According to DFT (PBEsol), N substituting for C in Ti2GaC MAX phase [P63/mmc] (1 in 8) has a substitution energy of -2.27 eV.
At the optB88-vdW level, CoRh7Al8 intermetallic [I4/mmm, No. 139] (pair in the close arrangement) (remark: doubtful: it includes the strain energy of another functional's geometry) shows an interaction energy of the pair (negative for attraction) of -0.049 eV.